We ran r2SCAN on a freestanding nanowire (growth direction [2-1-10], diameter 0.43 nm) of tungsten carbide (space group P-6m2, #187) (one 4-atom W2C2 unit per period, alternative magnetic configuration with atomic moments totaling 0.22 μB, the largest 0.12 μB) (remark: partly reconstructed from the ideal cut) and found that its ΔE per 4-atom cell with respect to the non-spin-polarized state is 0.011 eV.